Simulation summary

compound & space group & theory & density of states N(E) averaged over approximately E$_F$ ± 0.4 eV [states/eV per atom] & frequency of the highest optical mode at Γ in the computed cell [1/cm] \\
\hline
Zn$_3$Pd$_2$Zr & P4mm, No. 99 & PBEsol & 0.583 & 211.7 \\